{"formula": "Co", "sg": "P63/mmc", "case": "free-standing 0.4 nm thick (0001) film, 2 atomic layers, 300 K, current along [1-100]", "xc": "r2SCAN on rescaled PBEsol geometries", "remark": "not checked against measurements", "width-normalised ballistic conductance for a chemical potential shift of -0.2 eV [G₀/nm]": 5.66, "width-normalised ballistic conductance for a chemical potential shift of -0.1 eV [G₀/nm]": 5.61, "width-normalised ballistic conductance for a chemical potential shift of +0.1 eV [G₀/nm]": 5.16, "width-normalised ballistic conductance for a chemical potential shift of +0.2 eV [G₀/nm]": 5.27}
{"formula": "rhodium metal (Rh)", "sg": "No. 225", "case": "freestanding 0.66 nm thick membrane with (111) surface orientation, made, 3 atomic layers, with 8 F atoms/nm² adsorbed in an ordered layer on the top face, 300 K, current along [1-21]", "xc": "r²SCAN", "remark": "not checked against measurements", "width-normalised ballistic conductance for a chemical potential shift of -0.2 eV [G₀/nm]": 14.5, "width-normalised ballistic conductance for a chemical potential shift of -0.1 eV [G₀/nm]": 14.7, "width-normalised ballistic conductance for a chemical potential shift of +0.1 eV [G₀/nm]": 12.7, "width-normalised ballistic conductance for a chemical potential shift of +0.2 eV [G₀/nm]": 13.3}
{"formula": "cobalt disilicide (CoSi2)", "sg": "No. 225", "case": "freestanding 1.24 nm thick membrane with (100) surface orientation, made, 9 atomic layers, both faces Si-terminated, 300 K, current along [011]", "xc": "RPBE on rescaled r2SCAN geometries", "remark": "not checked against measurements", "width-normalised ballistic conductance for a chemical potential shift of -0.2 eV [G₀/nm]": 13.8, "width-normalised ballistic conductance for a chemical potential shift of -0.1 eV [G₀/nm]": 14.3, "width-normalised ballistic conductance for a chemical potential shift of +0.1 eV [G₀/nm]": 12.8, "width-normalised ballistic conductance for a chemical potential shift of +0.2 eV [G₀/nm]": 11.2}
{"formula": "PtSi", "sg": "Pnma", "case": "free-standing 0.18 nm thick (010) film, 1 atomic layer, 300 K, current along [001]", "xc": "RPBE on rescaled r2SCAN geometries", "remark": "not checked against measurements; as cut, the layer is separate chains rather than a bonded sheet; partly reconstructed from the ideal cut", "width-normalised ballistic conductance for a chemical potential shift of -0.2 eV [G₀/nm]": 1.41, "width-normalised ballistic conductance for a chemical potential shift of -0.1 eV [G₀/nm]": 0.838, "width-normalised ballistic conductance for a chemical potential shift of +0.1 eV [G₀/nm]": 0.367, "width-normalised ballistic conductance for a chemical potential shift of +0.2 eV [G₀/nm]": 0.579}
{"formula": "niobium (Nb)", "sg": "No. 229", "case": "freestanding 0.47 nm thick membrane with (110) surface orientation, made, 2 atomic layers, 300 K, current along [1-1-1]", "xc": "PBEsol on rescaled r2SCAN geometries", "remark": "not checked against measurements", "Sharvin conductance per unit width [G₀/nm]": 10.3, "Sharvin conductance per unit cross section GSh/A [×10¹⁵ S/m²]": 1.72, "Sharvin conductance per unit area relative to the bulk value": 0.897, "conductivity normalised by its bulk value at the same constant τ": 0.781}
{"formula": "tungsten carbide (WC)", "sg": "No. 187", "case": "freestanding 4.12 nm thick membrane with (0001) surface orientation, made, 29 atomic layers, both faces W-terminated, 300 K, current along [1-100]", "xc": "PBEsol + non-self-consistent spin-orbit coupling on rescaled r2SCAN geometries", "remark": "not checked against measurements", "Sharvin conductance per unit width [G₀/nm]": 17.6, "Sharvin conductance per unit cross section GSh/A [×10¹⁵ S/m²]": 0.333, "Sharvin conductance per unit area relative to the bulk value": 1.12, "conductivity normalised by its bulk value at the same constant τ": 1.06}
{"formula": "ruthenium monosilicide (RuSi)", "sg": "No. 221", "case": "freestanding 1.24 nm thick membrane with (110) surface orientation, made, 6 atomic layers, 300 K, current along [1-10]", "xc": "PBEsol + non-self-consistent spin-orbit coupling on rescaled r2SCAN geometries", "remark": "not checked against measurements", "Sharvin conductance per unit width [G₀/nm]": 6.92, "Sharvin conductance per unit cross section GSh/A [×10¹⁵ S/m²]": 0.434, "Sharvin conductance per unit area relative to the bulk value": 1.01, "conductivity normalised by its bulk value at the same constant τ": 0.725}
{"formula": "CuAl2", "sg": "I4/mcm", "case": "free-standing 1.1 nm thick (100) film, 11 atomic layers, both faces Al-terminated and cut 1.09 Å above the next Al layer, 300 K, current along [001]", "xc": "PBEsol on rescaled r2SCAN geometries", "remark": "not checked against measurements", "width-normalised ballistic conductance for a chemical potential shift of -0.2 eV [G₀/nm]": 15.4, "width-normalised ballistic conductance for a chemical potential shift of -0.1 eV [G₀/nm]": 15.5, "width-normalised ballistic conductance for a chemical potential shift of +0.1 eV [G₀/nm]": 14.6, "width-normalised ballistic conductance for a chemical potential shift of +0.2 eV [G₀/nm]": 14.5}